CaScF5 (space group C2/c) was studied in r2SCAN, where its ε_s equals 8.
Within r2SCAN, BaCaGe (space group Pnma) (at 300 K) is found to have a heat-carrier mean free path (median) of 31 nm, a median group speed of heat-conducting phonon modes of 1.9 km s⁻¹ and a median lifetime of heat-carrying phonons of 14 ps.